| Formula | Symmetry | System | Method | Remark | Substitution energy [eV] |
|---|---|---|---|---|---|
| Al2PAs | P1 | Sb atom occupying an As lattice site (Sb_As) (site 4 of 4), 1 in 8 | r2SCAN | - | 1.24 |
| Hf3ZrC2N2 | R3m | B substituting for C (next to 3 Hf and 3 Zr), 1 in 8 | r2SCAN+D3(BJ) | - | 1.04 |
| Si2Te2I | P-1 | Ge substituting for Si (next to 1 Si and 3 Te), 1 in 12 | rVV10 | - | 0.11 |
| GeSi7 | R3m | Sb atom occupying a Si lattice site (Sb_Si) (site 12 of 14), 1 in 42 | PBEsol | - | 0.97 |
| SnIn2Ni6Sb | P2 | Al atom occupying an In lattice site (Al_In) (site 2 of 2), 1 in 6 | rev-vdW-DF2 | doubtful: it includes the strain energy of another functional's geometry | -0.49 |
| Nb5Se4 | I4/m | Ga atom occupying a Nb lattice site (Ga_Nb) (7-fold site), 1 in 15 | PBEsol | - | 1.74 |
| Al3InP2As2 | Cm | Sb atom occupying a P lattice site (Sb_P) (next to 3 Al and 1 In), 1 in 8 | PBEsol | doubtful: it relaxed to a cell whose proportions differ from the given one's by over 8% | 0.96 |
| AlPt9Nb2 | P4/mmm | Zn atom occupying a Pt lattice site (Zn_Pt) (site 3 of 4), 1 in 18 | PET-OMat-S (machine-learned potential) | - | 0.82 |
| Zn3CdSe4 | P-4m2 | S atom occupying a Se lattice site (S_Se) (next to 4 Zn), 1 in 16 | PET-OMat-S (machine-learned potential) | - | -0.12 |
| Sn3Ge4Se2Te5 | Cm | Ga atom occupying a Sn lattice site (Ga_Sn) (site 2 of 3), 1 in 9 | r2SCAN | doubtful: it includes the strain energy of another functional's geometry | 0.03 |
| BaPd3Ga2 | P6/mmm | Au substituting for Pd, 1 in 18 | PET-OMAD-S (machine-learned potential) | - | 0.52 |
| Ag2Au | I4/mmm | Pd atom occupying an Ag lattice site (Pd_Ag), 1 in 18 | HSE06 | doubtful | -0.51 |
| PtTiSe4 | - | Ta atom occupying a Ti lattice site (Ta_Ti) in a sheet, 1 in 6 | vdW-DF-cx | doubtful: it includes the strain energy of another functional's geometry | 1.41 |
| GaCd2LiSe4 | I-4 | Pb atom occupying a Li lattice site (Pb_Li), 1 in 4 | MACE-MPA-0 (machine-learned potential) | - | 2.36 |
| Ga5N2As2Sb | R3m | Si atom occupying an As lattice site (Si_As) (site 1 of 2), 1 in 8 | HSE06 | doubtful: it includes the strain energy of another functional's geometry | 1.37 |
| CsRbAuP | P21/m | K substituting for Rb, 1 in 8 | LDA | doubtful: it includes the strain energy of another functional's geometry | 0.00 |
| monoclinic Nb6C5 | C2/m | Na substituting for Nb (site 1 of 2), 1 in 18 | PBEsol | - | 3.99 |
| Ni9ScGe2 | P4/mmm | Sn atom occupying a Ge lattice site (Sn_Ge), 1 in 8 | optPBE-vdW | doubtful: it includes the strain energy of another functional's geometry | 0.48 |
| Sr2MnGe2O7 | P-421m | S substituting for O (site 2 of 3), 1 in 28 | r2SCAN | - | 2.08 |
| Sn4Cu3PdLa2 | C222 | Ga atom occupying a Sn lattice site (Ga_Sn) (site 2 of 3), 1 in 12 | r2SCAN | - | -0.09 |
| TlKO2 | R-3m | H atom occupying an O lattice site (H_O), 1 in 26 | WC | doubtful: it includes the strain energy of another functional's geometry | 2.86 |
| Mg4AuSn | R-3m | Mn substituting for Mg (10-fold site), 1 in 16 | LDA | doubtful: it includes the strain energy of another functional's geometry | 2.03 |
| CsCl-type AlRu | - | Bi atom occupying a Ru lattice site (Bi_Ru), 1 in 16 | optB88-vdW | doubtful: it includes the strain energy of another functional's geometry | 2.75 |
| Pd3Ru3Ta2 | Pmmm | In atom occupying a Pd lattice site (In_Pd) (next to 2 Pd, 6 Ru and 4 Ta), 1 in 12 | PBEsol | - | 0.51 |
| VMo3S6Se2 | Imm2 | Te atom occupying a Se lattice site (Te_Se), 1 in 4 | r2SCAN+D3(BJ)-ATM | - | 0.80 |
| Sn2Au9Ca3 | C2/m | Zr atom occupying a Ca lattice site (Zr_Ca) (18-fold site), 1 in 6 | r2SCAN+D3(BJ) | doubtful | 0.91 |
| alpha-MoNiO4 | C2/m | Cr atom occupying a Ni lattice site (Cr_Ni) (site 2 of 2), 1 in 4 | PBEsol | - | -2.26 |
| Sn3TiS2Se6 | P3m1 | Al atom occupying a Ti lattice site (Al_Ti), 1 in 4 | rVV10 | - | 1.48 |
| Fe2GeSi | P4/mmm | Sb substituting for Si, 1 in 8 | TM | doubtful: it includes the strain energy of another functional's geometry | 2.87 |
| rock salt HfN | Fm-3m | Au atom occupying a Hf lattice site (Au_Hf), 1 in 27 | r2SCAN | - | 5.96 |
| Al2Ga4PSb5 | P3m1 | Ge atom occupying a Ga lattice site (Ge_Ga) (site 4 of 4), 1 in 12 | LDA | doubtful: it includes the strain energy of another functional's geometry | 1.05 |
| GaY2Te | C2/c | Al atom occupying a Ga lattice site (Al_Ga), 1 in 10 | PBEsol | - | 0.50 |